non-crystalline TiSi$_{2}$O$_{6}$, reaction Ti-O + H2O → Ti-OH + H-O of one molecule with one Ti-O bond, at one 2.18 Å bond picked for a low transition state and for a low product, with the attacked Ti bonded to 6 O, and the leaving O to 3 Ti at angles of 92° and 98° to the bond | transition-state theory on r²SCAN+rVV10 (remark: not checked against measurements; a learned potential made the glass; other bonds change too; no tunnelling or back reaction) | log10(A/s⁻¹) at 25 °C (ZPE term included in A) 14.8 | log10(A/s⁻¹) at 400 °C (ZPE term included in A) 13.8 | log10(A/s⁻¹) at 900 °C (ZPE term included in A) 13.5
zinc-blende BN, Zn-for-B substitution, most stable geometry for each charge state | HSE06 (remark: not checked against measurements) | change in defect formation energy at -1.5% volumetric strain under hydrostatic deformation, charge state 0 366 meV | change in defect formation energy at +1.5% volumetric strain under hydrostatic deformation, charge state 0 -357 meV | formation energy relative to the unstrained crystal at -2% biaxial strain in the (001) plane, most stable orientation, defect charge 0 683 meV | formation energy relative to the unstrained crystal at +2% biaxial strain in the (001) plane, most stable orientation, defect charge 0 -824 meV | change in defect formation energy at -1% strain under uniaxial stress along [110] for charge state 0, most favorable orientation 145 meV | change in defect formation energy at +1% strain under uniaxial stress along [110] for charge state 0, most favorable orientation -217 meV
Hf$_{0.5}$Zr$_{0.5}$O$_{2}$:Ce (Pca2₁, Ce on 6.25% of cation sites), (111) film at -1% biaxial strain, one quasi-random Hf15Zr15Ce2O64 cell, lowest unconstrained path found for polarization reversal in 32 formula units | r²SCAN+rVV10 (remark: not checked against measurements) | polarization reversal barrier 41.8 meV per formula unit
c-In$_{2}$O$_{3}$, point defect $\mathrm{S_{O}}$, with chemical potentials relative to the elements of 0 eV for S and 0 eV for O | r²SCAN with HSE06 band edges (remark: an unsure finite-size correction; not checked against measurements) | formation energy (charge +6, Fermi level at VBM) -3.36 eV | formation energy (charge +5, Fermi level at VBM) -2.34 eV | formation energy (charge +4, Fermi level at VBM) -1.86 eV | formation energy (charge +3, Fermi level at VBM) 0.18 eV
gas-phase reaction [TiF4]2 → 2 TiF4 | a collision-limit estimate on PBE0-D3(BJ) (remark: not checked against measurements; at the collision or kT/h limit) | log10 of the upper-bound first-order rate constant (s⁻¹) in the high-pressure limit at 200 °C 13.0 | log10 of the upper-bound first-order rate constant (s⁻¹) in the high-pressure limit at 300 °C 13.1
clean C54-TiSi$_{2}$(001) slab, surface Ti atom (bonded to H and 8 Si; 0.1 Å below the adsorbate-free surface's top heavy atom) beside reacted HCl (split into Cl (on Ti) and H (on Si and Ti)), coverage 0.64 per nm² | r²SCAN ΔSCF on r²SCAN+rVV10 geometries (remark: its lab check passed, but had no case like this; the thin slab distorts; the surface is metastable, as it has a lower form; includes a rearrangement of the slab; its calibration, in a metal, may not carry over; other products may be lower) | Ti 2p3/2 XPS peak position on a Fermi-referenced binding-energy scale calibrated with one measured line 453.85 eV
amorphous Si3N4 with 4.3 NH2 and 4.3 NH per nm², reaction [C11H19O2]* + Mo(CO)6 → [C11H19O2]Mo(CO)5* + CO at a full inhibitor layer of 2,2,6,6-tetramethyl-3,5-heptanedione (enol) (bound by Hthd + NH2* → C11H19O2* + NH3; 1.7 per nm²), less one molecule per cell,, 1.16 nm² cell, gas at 10 Pa | transition-state theory on ωB97M-V//r²SCAN+rVV10 (remark: not checked against measurements; its edge-sharing tetrahedra may be unusually reactive; one patch of a glass that a learned potential made; the reference layer relaxed to a lower form; the slab has a lower form; with estimated vibrations) | log10 of the rate constant from the adsorbed state in s⁻¹ at 250 °C -4.3
amorphous In-Ga-Zn oxide (In:Ga:Zn = 1:1:2), O atom (bonded to 1 In, 1 Ga and 1 Zn; 3.86 Å from the defect) at interstitial H (charge +1; as a hydroxyl; nearest metals Ga at 2.4 Å, Zn at 2.5 Å, Ga at 3.2 Å, In at 3.3 Å and In at 3.6 Å) | r2SCAN (remark: not checked against measurements; a learned potential made the glass; without the cell's charged background, about 0.2 eV higher per unit of positive charge; with the core hole its sign may differ) | initial-state ΔBE(O 1s) vs. the O mean in the defect-free film -0.12 eV | initial-state O 1s core-level binding energy shift relative to the same atom in the defect-free structure 0.10 eV